Calculated properties

in-plane O_S + V_S pair in a suspended 2H-MoS2 monolayer was studied in HSE06 (remark: such sites, shapes and spins missed their lab check), where its d_min(O–Mo) in charge state -1 equals 2.04 Å and its Bader charge of the O atom in charge state -1 equals -1.09 e.